Calculated properties

Compound; Symmetry; Case; Functional; Remark; Surface energy γ [J m-2]; measured
Zr₄AgCu intermetallic; C2/m, no. 12; (100)-oriented surface, t_film = 22.7 Å; r2SCAN; doubtful: it includes the strain energy of another functional's geometry; 2.31; -
TiIrSi₂ (titanium iridium silicide); P2₁/m, no. 11; (010)-oriented surface, t_film = 8.0 Å; PET-OMAD-S (machine-learned potential); -; 1.58; -
AuCu₃ intermetallic; R-3m, no. 166; (11-20)-oriented surface, t_film = 5.4 Å; PBE; doubtful: it includes the strain energy of another functional's geometry; 1.52; -
PTaC₂(11-20) surface; R3m, no. 160; t_film = 9.1 Å; PBEsol; doubtful: the cells may differ in a second way, such as a distortion that only some of them made, so their differences needn't come from the stated change; 1.31; -
GeAlAsSe(110) surface; P4/mmm, no. 123; t_film = 13.7 Å; PET-OMat-S (machine-learned potential); -; 0.24; -
MnP-type nickel monosilicide(001) surface; -; t_film = 14.0 Å; PBEsol; doubtful: it includes the strain energy of another functional's geometry; 2.17; -
Ca2In; Pnma; (010) surface, 10.6 Å film; PET-OMAD-S (machine-learned potential); -; 0.60; -
α′-FeCo(110) surface; -; t_film = 16.1 Å; EAM (force field); -; 1.75; -
NaAs (sodium arsenide); P2₁2₁2₁, no. 19; (100)-oriented surface, t_film = 5.9 Å; PBEsol; -; 0.47; -
dicobalt carbide(001) surface; Pnnm, no. 58; t_film = 5.7 Å; LDA; -; 3.44; -
Co2Ni; P-3m1; (0001) surface, 6.0 Å film; vdW-DF2; doubtful: it includes the strain energy of another functional's geometry; 1.91; -
ZnSiP2; R3m; (11-20) surface, 3.8 Å film; PET-OMat-S (machine-learned potential); -; 0.47; -
tetragonal strontium hafnate(100) surface; I4/mcm, no. 140; t_film = 5.8 Å; SCAN; doubtful: it includes the strain energy of another functional's geometry; 1.23; -
Ti2Ag; I4/mmm; (001) surface, 11.8 Å film; EAM (force field); -; 1.65; -
BaAg₂As₂ (barium silver arsenide); I4/mmm, no. 139; (100)-oriented surface, t_film = 6.7 Å; PET-MAD-S 1.6 (machine-learned potential); -; 0.83; -
Ti₂PtNiSi₂ (titanium platinum nickel silicide); Pmn2₁, no. 31; (100)-oriented surface, t_film = 3.7 Å; PET-OMat-S (machine-learned potential); -; 2.15; -
HgZnTe2; P3m1; (11-20) surface, 4.5 Å film; PBEsol; doubtful: it includes the strain energy of another functional's geometry; 0.17; -
dhcp cobalt(0001) surface; -; t_film = 13.9 Å; PBE; doubtful: it includes the strain energy of another functional's geometry; 2.13; Co (Fm-3m): mean surface energy 1.95 J/m² (solid-vapour, near melting point)
MgZnSe2; P3m1; (11-20) surface, 8.2 Å film; PBEsol; -; 0.39; -
rocksalt chromium mononitride(110) surface; Fm-3m, no. 225; t_film = 7.2 Å; PBEsol; "not the ground state; doubtful: the cells may be in different spin or electronic states, so their differences needn't come from the stated change"; 1.64; -
Ag₂Ni₃Sn₂ intermetallic; Cm, no. 8; (010)-oriented surface, t_film = 8.0 Å; LDA; doubtful: it includes the strain energy of another functional's geometry; 1.34; -
NaCl-type lithium bromide(001) surface; -; t_film = 13.8 Å; r2SCAN; -; 0.16; -
ordered Hf₀.₅Ti₀.₅Si₂(001) surface; P2/c, no. 13; t_film = 4.2 Å; PBEsol; -; 2.14; -
HfSiO4; Cmmm; (010) surface, 6.5 Å film; BLYP; doubtful: it includes the strain energy of another functional's geometry; 0.73; -
CaCl2-type calcium bromide(001) surface; -; t_film = 6.5 Å; PBEsol; -; 0.39; -
α-Sr₂VO₄(001) surface; -; t_film = 6.4 Å; PBE; -; 0.61; -
Cd3F2Br4; I4/mmm; (100) surface, 8.1 Å film; SevenNet-l3i5+D3(BJ) (machine-learned potential); -; 0.16; -
niobium monoxide(110) surface; Pm-3m, no. 221; t_film = 10.9 Å; r2SCAN; -; 2.37; -
ordered HgSe₀.₅Te₀.₅(11-20) surface; P3m1, no. 156; t_film = 6.6 Å; PBEsol; doubtful: it includes the strain energy of another functional's geometry; 0.14; -
wurtzite InP; P63mc; (10-10) surface, 7.2 Å film; PBEsol; -; 0.59; InP (F-43m): surface energy 0.86 J/m² ((110) face, fracture surface energy)
HfMoO₅ (hafnium molybdenum oxide); Cm, no. 8; (010)-oriented surface, t_film = 3.8 Å; r2SCAN; -; 0.47; -
dhcp aluminum(0001) surface; P6₃/mmc, no. 194; t_film = 16.5 Å; r2SCAN; -; 0.95; Al (Fm-3m): mean surface energy 1.1 J/m² (300 K, approximate)